BaLa5Ir3 (space group P21/m) by DFT-r2SCAN (remark: the magnetic order is undecided) -> largest atom-resolved magnetic moment 0.13 μ_B, magnetic polarization J 0.01 T, absolute value of the spin polarization at E_F 9 %